First-principles data

hydroxylated α-cristobalite SiO<sub>2</sub>(101) with 4.9 single silanols per nm², reaction O-SiMe2(NMe2)* + NH2 → O-SiMe(NMe2)(CH2)* + NH3 (hydrogen abstraction by a radical; following O-H* + SiMe2(NMe2)2 → O-SiMe2(NMe2)* + HNMe2; the grafted Si is bonded to one O of the surface), 1.63 nm² slab cell by r²SCAN+rVV10 -> d(N–H) at the TS (bond formed) 1.32 Å, d(C–H) at the TS (bond cleaved) 1.28 Å, lower bound on the imaginary mode frequency at the first-order saddle point 1342 1/cm